Calculated properties

When an O vacancy in a stack of amorphous HfO2 between TiN(001) electrodes with 5.2 more O per nm² (2.1 Å from the electrode's outer plane at interface 2, at a site bonded to 2 Hf + 1 Ti, 8.6×10¹³ per cm²) is calculated with GGA-PBEsol (remark: one site in one model; includes another atom's leaving its site; includes a wider rearrangement of the stack; not checked against measurements), the defect formation energy for electrons exchanged with the electrode Fermi level, with respect to O2 molecules is 4.22 eV, the scavenging reaction energy, this site's O to an inner N site of the electrode with the N pushed interface-ward or into the interface, negative if favorable is 4.53 eV and the ΔE for O transfer from this site to the nearest interface (negative = exothermic) is 2.78 eV.